DFT results

[DFT (r2SCAN)] amorphous In-Ga-Zn-O (In:Ga:Zn = 3:2:1), 12 non-hydroxyl O atoms (those within 4 Å of the defect) at interstitial H (charge -1; as a hydroxyl; nearest metals Ga at 2.4 Å, Ga at 2.5 Å, In at 2.6 Å, In at 2.9 Å and Ga at 3.3 Å) (remark: not checked against measurements; a learned potential made the glass; metals trap two of the electrons, and in HSE06 such forms are almost never as stable as charge +1; without the cell's charged background, about 0.2 eV higher per unit of positive charge): initial-state ⟨EB(defect) − EB(no defect)⟩ for the O 1s level of the same atoms = 0.16 eV
[DFT (r2SCAN)] amorphous In-Ga oxide (In:Ga = 1:5), 24 non-hydroxyl O atoms (those within 4 Å of the defect) at an O vacancy with two H 4.0 and 5.8 Å away (charge +2; as one H on metal and a hydroxyl; the missing O was bonded to 3 Ga; the metals nearest to the vacant site are Ga at 2.1 Å, Ga at 2.2 Å, Ga at 2.6 Å, Ga at 2.8 Å and Ga at 3.0 Å) (remark: not checked against measurements; a learned potential made the glass; includes a lasting rearrangement of the glass; without the cell's charged background, about 0.2 eV higher per unit of positive charge): initial-state ⟨EB(defect) − EB(no defect)⟩ for the O 1s level of the same atoms = 0.13 eV